Computed values

With r2SCAN+rVV10, we obtain for Na2PdF4 (P4/mmm, No. 123) a cell volume per atom of 13 Å³ per atom.
With r2SCAN+rVV10, we obtain for ordered Cs0.2K0.8Cl (I4/mmm, No. 139) a calculated Eg of 5.3 eV.
With r2SCAN+U, we obtain for CoAs2O6 (P-31m, No. 162) a density of 5.66 g/cm³ and an energy relative to competing phases of -63 meV atom⁻¹.
Calculations on ScVFeSi2 (C2/m, No. 12) (spin-restricted) with r2SCAN yield an E_f of -0.5 eV/atom.